Computed values

Crystal; Space group; System; Functional; Remark; Result
Cu80C20 with an amorphous structure; -; melt-quenched; LDA on PBEsol geometries; "some light atoms bonded to each other; not fully relaxed; a learned potential made the glass"; Fermi-level density of states 0.27 states/(eV atom)
hexagonal molybdenum phosphide; P-6m2; freestanding 1.75-nm-thick (0001)-oriented thin film, 11 atomic layers, both faces Mo-terminated, with 5.5 O atoms/nm² adsorbed in an ordered layer on the top face; PBEsol + non-self-consistent spin-orbit coupling on rescaled r2SCAN geometries; -; electronic density of states D(E_F) per atom of the conducting material 0.472 states/(eV atom)
hexagonal osmium; P63/mmc; freestanding 3.02-nm-thick (0001)-oriented thin film, 14 atomic layers; DFT-r2SCAN; -; electronic density of states at the Fermi energy, N(E_F) 0.607 states/(eV atom)
orthorhombic titanium monosilicide; Pnma; freestanding 0.65-nm-thick (100)-oriented thin film, 8 atomic layers, both faces Ti-terminated and cut 0.86 Å above the next Si layer; PBEsol on rescaled r2SCAN geometries; -; electronic density of states at the Fermi energy, N(E_F) 0.317 states/(eV atom)
cubic nickel disilicide; Fm-3m; freestanding 0.62-nm-thick (111)-oriented thin film, 6 atomic layers, both faces Si-terminated and cut 0.78 Å above the next Ni layer, with 8 F atoms/nm² adsorbed in an ordered layer on the top face; RPBE on rescaled r2SCAN geometries; -; electronic density of states D(E_F) per atom of the conducting material 0.453 states/(eV atom)
orthorhombic nickel monosilicide; Pnma; freestanding [001]-oriented nanowire, 0.74 nm in diameter,, 20 atoms per repeat, as Ni10Si10; RPBE on rescaled r2SCAN geometries; partly reconstructed from the ideal cut; electronic density of states at the Fermi energy, N(E_F) 0.610 states/(eV atom)
cubic molybdenum; Im-3m; freestanding 0.22-nm-thick (110)-oriented thin film, 1 atomic layer; RPBE on rescaled r2SCAN geometries; "the relaxation wasn't fully converged; functionals differ widely on its moments"; electronic density of states at the Fermi energy, N(E_F) 2.21 states/(eV atom)
cubic tantalum; Im-3m; freestanding 1.87-nm-thick (110)-oriented thin film, 8 atomic layers; PBEsol + non-self-consistent spin-orbit coupling on rescaled r2SCAN geometries; -; electronic density of states at the Fermi energy, N(E_F) 1.27 states/(eV atom)
cubic titanium nitride; Fm-3m; freestanding [111]-oriented nanowire, 0.79 nm in diameter,, 38 atoms per repeat, as Ti19N19; PBEsol on rescaled r2SCAN geometries; -; electronic density of states at the Fermi energy, N(E_F) 0.898 states/(eV atom)
cubic IrAl; Pm-3m; freestanding [110]-oriented nanowire, 0.57 nm in diameter,, 8 atoms per repeat, as Al4Ir4; DFT-r2SCAN; -; broadened density of states at the Fermi level (E_F in the band gap) 0.0318 states/(eV atom)
hexagonal tungsten carbide; P-6m2; freestanding [2-1-10]-oriented nanowire, 0.43 nm in diameter,, 4 atoms per repeat, as W2C2; RPBE on rescaled r2SCAN geometries; partly reconstructed from the ideal cut; electronic density of states at the Fermi energy, N(E_F) 0.469 states/(eV atom)
cubic ruthenium monosilicide; Pm-3m; freestanding 1.09-nm-thick (111)-oriented thin film, 13 atomic layers, both faces Si-terminated; RPBE on rescaled r2SCAN geometries; -; electronic density of states at the Fermi energy, N(E_F) 0.198 states/(eV atom)